First-principles data

Formula & Case & Theory & Average length of the bonds formed by Si within a ferroelectric domain [Å] & Mean bond length of Si at the wall [Å] & Mean Si bond length at the transition state for domain-wall motion [Å] \\
\hline
180° ferroelectric domain wall lying in the (10-10) plane of wurtzite SiC & IDB* zigzag inversion domain boundary, +4% biaxial strain perpendicular to the c axis & r2SCAN+rVV10 & 1.932 & 1.926 & 1.916 \\